r2SCAN meta-GGA predicts that LaPd2Al2 [I4/mmm, #139] has a volume of 20 Å³ per atom.

r2SCAN meta-GGA predicts that Ag2Mo3OSe6 [P-62m, #189] has a mean Bader charge (Ag) of 0.38 e, a mean Bader charge (Mo) of 1.01 e, a mean Bader charge (O) of -0.86 e and a mean Bader charge (Se) of -0.49 e.

r²SCAN+rVV10 gives GaPSe2S2 [P222, #16] a hole mass (along a) of 0.83 m_e, a hole mass (along c) of 1.8 m_e and a hole mass (along b) of 2.4 m_e.

HSE06 hybrid DFT predicts that SrMnTaO5 [C2/c, #15] has a sizes of the largest moments within atomic spheres (Mn) of 3.19 μB.

r²SCAN+rVV10 shifted to the HSE06 gap predicts that CdAt2 [R-3m, #166] has a refractive index at 589 nm (across c) of 2.71 and a refractive index at 589 nm (along c) of 2.68.

r2SCAN meta-GGA gives Sc3Pt4Ge4 [Immm, #71] a states at Fermi level with spin-orbit coupling of 0.33 per eV per atom.

r2SCAN meta-GGA gives Y2Rh2Ge [C2/c] a reflectance (450 nm) of 47 %, a reflectance (550 nm) of 49 %, a reflectance (633 nm) of 50 % and a reflectance (650 nm) of 52 %.

r2SCAN meta-GGA predicts that ordered Mg0.5Zn0.5Se0.5S0.5 [P3m1, #156] has a mean Bader basin volume (Mg) of 6.4 Å³, a mean Bader basin volume (Zn) of 14.3 Å³, a mean Bader basin volume (Se) of 38.7 Å³ and a mean Bader basin volume (S) of 31.7 Å³.